Computed values

| compound | symmetry | case | theory | remark | result |
|---|---|---|---|---|---|
| pristine monoclinic HfO₂(001) | - | Cl atom (bonded to B, and to 2 Hf of the surface; one of 2 alike) of intact adsorbed BCl3, surface coverage 0.95 nm⁻² | PBEsol ΔSCF on r2SCAN+rVV10 geometries | not checked against measurements; the surface is metastable, as it has a lower form; at best metastable, as a reacted form is lower; a bond of the surface opens | ΔBE(Cl 2p3/2) vs. Cl bonded to B in BCl₃(g) -1.65 eV |
| InAs (F-43m) with a substitutional mercury concentration of 1.1×10²¹ cm⁻³ (6.25% of the indium sublattice) | - | neutral dopant repeated periodically, cell clamped at the dopant-free r2SCAN+rVV10 lattice, SO coupling ignored | LAK on r2SCAN geometries | the same calculation in HSE06 missed its lab check | calculated band-gap change ΔEg for jellium hole doping of the pure host to the same carrier concentration 0.009 eV; upward shift of the absorption onset energy (pristine host, same hole density, uniform neutralising background) 0.541 eV; hole effective mass from the plasma frequency (undoped host in jellium, same p) 0.521 m0; unscreened plasma energy of the pristine host with as many holes and a uniform compensating background charge 1.72 eV |
| reaction Cu(dmap)* → Cu* + dmap* on Al/Cu-terminated θ-CuAl2(101) | - | dmap: 1-dimethylamino-2-propoxide | RPBE//rev-vdW-DF2 | this method puts whole depositions too far uphill | ΔE_rxn (species adsorbed separately) -0.08 eV |
| 4H-SiC (11-20), clean | - | C atom (in C5H7O2; bonded to O and 3 C; one of 2 alike) of reacted acetylacetone (enol) (split into C5H7O2 (on C and Si) and H (on C)), surface coverage 0.93 nm⁻² | PBEsol ΔSCF on r2SCAN+rVV10 geometries | not checked against measurements; other products may be lower | C 1s binding energy shift referenced to the C bonded to O and 2 C in gas-phase Hacac, C-O bond length 1.25 Å, C-C bond lengths 1.43 to 1.50 Å -1.63 eV |
| SrTiO₃ (amorphous) | - | reaction Ti-O + NH3 → Ti-NH2 + H-O of one molecule with one Ti-O bond, at a representative 1.83 Å Ti–O bond, attacked Ti coordinated by 5 O, leaving O by 2 Ti and 2 Sr at 90°, 94° and 129° to the bond | transition-state theory on r2SCAN+rVV10 | not checked against measurements; a learned potential made the glass; other bonds change too; includes the molecule's move from another atom, where it may react more easily; the attacked bond doesn't fully break; no tunnelling or back reaction | common logarithm of the preexponential factor A in s⁻¹ (T = 25 °C, zero-point contribution included) 15.0; common logarithm of the preexponential factor A in s⁻¹ (T = 400 °C, zero-point contribution included) 13.8; common logarithm of the preexponential factor A in s⁻¹ (T = 900 °C, zero-point contribution included) 13.4 |
| amorphous In-Ga-O with In:Ga = 1:5 | - | O atom (bonded to 3 Ga; 2.64 Å from the defect) at an O vacancy with two H 3.9 and 4.1 Å away (charge 0; as two H on metals; the missing O was bonded to 3 Ga; the metals nearest to the vacant site are Ga at 2.1 Å, Ga at 2.1 Å, Ga at 2.8 Å, Ga at 2.9 Å and Ga at 2.9 Å) | DFT-r2SCAN | not checked against measurements; a learned potential made the glass; includes a lasting rearrangement of the glass; with the core hole its sign may differ | initial-state oxygen 1s core-electron binding energy minus its mean value in the film without defects -0.16 eV; O 1s binding energy shift in the initial-state approximation, relative to the same atom without the defect -0.04 eV |
| 6-atom Re cluster on the Rh(111) surface | - | lowest-energy flat-lying configuration | DFT-PBEsol | - | smallest Re-Re separation within the cluster 2.51 Å; minimum distance to surface Rh atoms 2.47 Å; overall charge state of the cluster from Bader charge analysis 1.21 e; Σm_Hirshfeld over the cluster atoms (spin only) 0.0 μ_B; adhesion energy of the cluster to the support, without cluster relaxation energy (positive = attractive) 21.71 eV |
| gaseous MgCp(CF3) | - | name: (cyclopentadienyl)(trifluoromethyl)magnesium | G0W0@ωB97X-D3(BJ)//ωB97X-D3(BJ) | not checked against measurements | binding energy of occupied level 14, counted from the highest, with levels of like energy grouped 23.0 eV; binding energy of occupied level 15, counted from the highest, with levels of like energy grouped 27.5 eV; binding energy of occupied level 16, counted from the highest, with levels of like energy grouped 36.7 eV; binding energy of occupied level 17, counted from the highest, with levels of like energy grouped 39.1 eV |
| gaseous GaMePh | - | name: methyl(phenyl)gallium | binary-encounter-Bethe (BEB) theory on G0W0 levels//ωB97X-D3(BJ) | not checked against measurements | total electron impact ionisation cross-section at 50 eV 20.2 Å²; total electron impact ionisation cross-section at 70 eV 21.1 Å²; total electron impact ionisation cross-section at 100 eV 20.3 Å²; total electron impact ionisation cross-section at 200 eV 16.1 Å²; total electron impact ionisation cross-section at 500 eV 9.57 Å²; total electron impact ionisation cross-section at 1000 eV 5.88 Å² |
| the aqueous cleavage of the Si-O bond of Si(CH3)(OH)2-OSiH3 (a cluster model of a low-k organosilicate) by OH⁻ | - | 4 further explicit waters, etchant at 1 mol/L, associative path | LC-ωPBE-D3(BJ)/SMD//B3LYP-D4 | this method missed its lab check; the change with temperature is unreliable | log10 of the pseudo-first-order Eyring rate constant per bond in s⁻¹ at 80 °C and 1 mol/L etchant 2.6 |
| amorphous In-Ga-Zn oxide (In:Ga:Zn = 2:1:3) | - | H atom (of a hydroxyl; nearest O at 0.980 and 2.34 Å; its O has Zn at 2.00 Å (which has 4 O), In at 2.14 Å (5 O), In at 2.15 Å (5 O); H at 1.58 Å) at an O vacancy with two H 3.6 and 3.9 Å away (charge +2; as one H on metal and a hydroxyl; the missing O was bonded to 1 In and 3 Zn; the metals nearest to the vacant site are Zn at 1.7 Å, Zn at 2.2 Å, Zn at 2.2 Å, In at 2.5 Å and Zn at 3.0 Å) | DFT-r2SCAN | such values missed their lab check, which had only other elements; a learned potential made the glass | NQCC C_Q for ²H 0.249 MHz; EFG tensor asymmetry 0.05 |
| TiCl4 adsorbed on Si-terminated C54-TiSi2(111) precovered with 5.9 I per nm² | - | 1.36 nm² cell | optB88-vdW//rev-vdW-DF2 | the same calculation in rev-vdW-DF2 missed its lab check on clean surfaces; the layer has a lower arrangement that the search missed | surface binding energy of the adsorbate, Eb (negative if bound) -0.61 eV |
| Ta substituting for Al at the Σ3 (112)[1-10] symmetric tilt grain boundary in CsCl-type IrAl | - | most stable site, one solute atom per 0.88 nm² | DFT-r2SCAN | - | distance between the tantalum solute and its closest iridium neighbor 2.57 Å; distance between the tantalum solute and its closest aluminum neighbor 3.04 Å; Bader charge of the Ta solute 1.70 e; site volume of the Ta solute from Voronoi tessellation 14.6 Å³ |
| beta-Ga2O3 | C2/m | Zn on Ga's site next to a vacancy of O, charge 0, spin 1/2, on the O site with 3 Ga at a mean 1.91 Å and the Ga site with 6 O at a mean 2.00 Å, about C1 symmetry, nucleus: Zn with 5 O at 1.96 to 2.16 Å, part of the defect, 3.38 Å from the atom with the most spin | PBEsol on HSE06 geometries | this charge is never the stable one; the isotropic part lacks core polarization | a_iso(⁶⁷Zn) 15.3 MHz; ⁶⁷Zn dipolar hyperfine coupling T (A∥ = a_iso + 2T) 1.97 MHz |
| amorphous HfO2 on amorphous Al2O3 | - | Hf atom (bonded to 1 H at 1.98 Å and 6 O at 2.03 to 2.30 Å; bonded to the added H; 5.7 Å into the amorphous HfO2 from the other interface) at interstitial H (charge -1; 4.2 Å into the amorphous HfO2 from the interface) in a stack | r2SCAN ΔSCF on HSE06 geometries | atoms' shifts narrowly missed their lab check; one small model of the interface; includes a wider rearrangement of the stack; the frozen core made Hf's shifts 21% too large in test molecules | Hf 4f core-level shift (CLS) referenced to the same atom in the defect-free cell -0.23 eV |
| amorphous In-Ga-Zn oxide (In:Ga:Zn = 1:2:1) | - | O atom (bonded to 2 Ga and 1 Zn at 1.84 to 2.33 Å), defect-free, quenched sample 7 | LAK on r2SCAN geometries | such values missed their lab check; a learned potential made the glass | ¹⁷O quadrupolar coupling constant C_Q 4.84 MHz |